First-principles data

HSE predicts that wurtzite GaN with As on 4.17% of the anion sites (stress-free, Ga48N46As2 cell, single domain) (remark: not checked against measurements) has a piezoelectric tensor component e33 of 0.76 C m⁻², a piezoelectric tensor component e31 of -0.36 C m⁻², a piezoelectric tensor component e15 of -0.26 C m⁻² and a substrate-clamped piezoelectric coefficient (e31,f) of -0.55 C m⁻².
r²SCAN gives polar Pca2₁ Hf0.5Zr0.5O2 containing Tm on 6.25% of cation sites together with compensating O-site vacancies on 1.56% of O sites (zero stress, single Hf15Zr15Tm2O63 SQS, single domain, axis 1 ∥ long axis, axis 3 ∥ P (fluorite reference)) (remark: not checked against measurements) a piezoelectric tensor component e33 of -1.22 C m⁻², a piezoelectric tensor component e31 of -1.50 C m⁻², a piezoelectric tensor component e32 of -1.52 C m⁻², a piezoelectric tensor component e15 of -0.23 C m⁻² and a piezoelectric tensor component e24 of 0.65 C m⁻².
HSE predicts that polar orthorhombic HfO2 (space group Pca2_1) with 6.25% of the cations replaced by Sr and 6.25% by Mo (zero stress, single Hf28Sr2Mo2O64 SQS, single domain, axis 1 ∥ long axis, axis 3 ∥ P (fluorite reference)) (remark: not checked against measurements) has a piezoelectric tensor component e33 of -2.26 C m⁻², a piezoelectric tensor component e31 of -3.78 C m⁻², a piezoelectric tensor component e32 of -2.31 C m⁻², a piezoelectric tensor component e15 of -0.58 C m⁻² and a piezoelectric tensor component e24 of 0.46 C m⁻².
LDA predicts that Cd-doped wurtzite ZnO with Cd on 25% of cation sites ((0001) film, equibiaxial strain 0%, one SQS realization (Zn36Cd12O48), single polarization domain) (remark: not checked against measurements; the gap is narrow, which makes responses unsure) has a piezoelectric tensor component e33 of 1.44 C m⁻², a piezoelectric tensor component e31 of -0.70 C m⁻², a piezoelectric tensor component e15 of -0.56 C m⁻² and a substrate-clamped piezoelectric coefficient (e31,f) of -1.55 C m⁻².